Computed values

With RPBE//r²SCAN+rVV10, we obtain for the ligand transfer F* + AlCl(CH3)2 → CH3* + AlFCl(CH3), which hands CH3 to a top Al atom (originally bonded to 2 O and 2 F; already with 1 CH3 in place of as many F) on surface-fluorinated α-Al2O3(0001), 10.2 F nm⁻² (1.37 nm² supercell) (remark: not checked against measurements; the starting surface has a lower form) an E_ads of the reactant prior to reaction (more negative = stronger binding) of -0.65 eV and a reaction energy to the adsorbed products, referenced to the separated reactants, excluding desorption of 1.02 eV.

With RPBE//r²SCAN+rVV10, we obtain for the etch step *AlCl2 + Cl2(g) → *AlCl2-Cl + Cl (on 1 Al and 1 N), where Cl is shared with Al (Cl2 splitting its Cl-Cl bond; once the site has reacted with 2 Cl2) on clean AlN(10-10) surface (0.93 nm² supercell) (remark: not checked against measurements) an E_ads of the reactant prior to reaction (more negative = stronger binding) of -0.61 eV.